| formula | system | functional | remark | shortest bond from adsorbate P to surface Hf [Å] | largest change in P-H bond length on adsorption [Å] |
|---|---|---|---|---|---|
| PH3 on clean monoclinic HfO2(001) | not dissociated, surface concentration 0.95E14 cm-2 | r²SCAN+rVV10 | the surface is metastable, as it has a lower form | 2.83 | -0.016 |